Simulation summary

1. Y2Ru2Zn15 (R-3m): DFT-r2SCAN unscreened plasma energy of free electrons 2.74 eV, least unscreened plasma energy over polarisations 2.46 eV, lowest plasmon 14.09 eV, plasmonic quality −ε1/ε2 at 633 nm 0.34, sunlight absorbed by an opaque piece 34 %, daylight through a 10 nm film 21 %